Simulation summary

- amorphous Ga-Zn oxide (Ga:Zn = 1:1), Ga atom (neighbours O at 1.80, 1.85 and 1.87 Å; H at 1.57 Å; nearest metal Zn at 3.00 Å; 1.57 Å from the defect) at an O vacancy holding two H (charge 0; as two H on metals; the missing O was bonded to 2 Ga and 1 Zn; nearest metals Ga at 1.7 Å, Ga at 2.0 Å, Zn at 2.4 Å, Zn at 3.0 Å and Zn at 3.3 Å): LAK on r2SCAN geometries (remark: such values missed their lab check; a learned potential made the glass) quadrupole coupling C_Q of ⁷¹Ga -8.8 MHz, field-gradient asymmetry η 0.56
- amorphous oxide with a metal composition of In:Ga:Zn = 1:3:2, Ga atom (bonded to 5 O; to 4 O without the defect; 2.92 Å from the defect) at an O vacancy (charge +2; the missing O was bonded to 2 Ga and 1 Zn; nearest metals Ga at 2.0 Å, Zn at 2.2 Å, Ga at 2.2 Å, Ga at 2.9 Å and Ga at 2.9 Å): LAK on r2SCAN geometries (remark: such values missed their lab check; a learned potential made the glass) quadrupole coupling C_Q of ⁷¹Ga -21.2 MHz
- a-InGaO (In:Ga = 1:5), Ga atom (bonded to 4 O; 3.63 Å from the defect) at interstitial H (charge -1; as a hydroxyl; nearest metals Ga at 2.2 Å, Ga at 2.3 Å, In at 2.7 Å, Ga at 3.3 Å and Ga at 3.6 Å): LAK on r2SCAN geometries (remark: such values missed their lab check; a learned potential made the glass; the structure isn't a minimum in HSE06; it may ionize in a larger cell; metals trap two of the electrons, and in HSE06 such forms are almost never as stable as charge +1) quadrupole coupling C_Q of ⁷¹Ga -15.7 MHz
- a-GaZnO (Ga:Zn = 1:2), Ga atom (bonded to 4 O; 3.25 Å from the defect) at an O vacancy holding one H (charge +1; as H on metal; the missing O was bonded to 1 Ga and 3 Zn; nearest metals Zn at 1.7 Å, Zn at 2.3 Å, Zn at 2.5 Å, Zn at 2.6 Å and Ga at 3.3 Å): HSE06 on r2SCAN geometries (remark: such values missed their lab check; a learned potential made the glass; includes a lasting rearrangement of the glass) quadrupole coupling C_Q of ⁷¹Ga -22.8 MHz